## MgO [Fm-3m], S on O's site, charge +1, spin 1/2, about D2h symmetry, nucleus: Mg with 6 O at 2.07 to 2.18 Å, 4.73 Å from the atom with the most spin, mean of 4 alike
DFT-HSE06 results
remark: the isotropic part lacks core polarization
smallest-magnitude principal value of the ²⁵Mg hyperfine tensor: 0.42 MHz
principal value of A(²⁵Mg) with the second-largest magnitude: 0.86 MHz
largest-magnitude principal value of the ²⁵Mg hyperfine tensor: 0.86 MHz